The (10-10) surface of Ge3Te2Se (P3m1) (ending in half a plane of GeTe over GeTe, from the bulk band edges) was studied in r²SCAN+rVV10, where its electron affinity χ equals 4.19 eV.